Simulation summary

hexagonal AuAgCs2S2 (P-6m2); vdW-DF3-opt1; ΔH_f -0.76 eV/atom
cubic silicon tetrabromide (I-43m), under 1 GPa pressure; DFT (LDA); calculated band gap 3.82 eV
rhombohedral AuCs5As2 (R-3m); MACE-MPA-0 (machine-learned potential); ΔH_f -0.38 eV/atom
NbCrSi3C5 (P3m1); DFT (r2SCAN); cell volume per atom 11.3 Å³ per atom
trigonal Hg2SnSTe2 (P-3m1); DFT (r2SCAN); ΔH_f -0.12 eV/atom
tetragonal CuRbC2 (P4_2/mmc); SevenNet-0 (machine-learned potential); bulk modulus 30 GPa
In2Al3NP4 (R3m), on the lattice of Ga2Al3NP4; DFT (PBEsol); calculated band gap 0.00 eV
tetragonal Al2Ga2InP5 (I-4m2), (001) biaxial strain, ε = -3%; hybrid DFT (HSE06); calculated lowest direct bandgap 2.164 eV